Simulation summary

At the DD-PBE0 on HSE06 geometries level, Ti incorporated on the Zr sublattice (TiZr) in m-zirconium dioxide (charge -1, spin 1/2, about C1 symmetry, nucleus: Ti with 7 O at 2.03 to 2.34 Å, part of the defect and with the most spin) shows a spin density integrated over the atom's Voronoi cell of 0.896 electrons.